When a surface Hf atom (bonded to 5 O, and to O of the adsorbate; 2.4 Å below the adsorbate-free surface's top heavy atom) beside reacted HCHO (turned into CH3O2 (with OH from the slab, on Hf)) on OH-terminated amorphous HfO₂ (6.7 OH nm⁻²) (θ = 0.84 nm⁻²) is calculated with PBEsol ΔSCF on r²SCAN+rVV10 geometries (remark: its lab check passed, but had no case like this; one small patch, and a learned potential made the glass; its calibration, in a metal, may not carry over; other products may be lower; less sure for a transition metal in a compound), the E_B(Hf 4f7/2) (adsorbate-free surface E_vac = 0, calibrated to one experimental line) is 20.53 eV.